Computed values

Crystal & Method & Activation energy from the adsorbed reactant [eV] \\
\hline
cyclo[C(CH(CH$_3$)$_2$)CHCHC(CH$_3$)(O)CHCH](ads) → cyclo[C(CH(CH$_3$)$_2$)CHCC(CH$_3$)(O)CHCH](ads) + H(ads) on Ru(10-15) & RPBE//rev-vdW-DF2 & 1.05 \\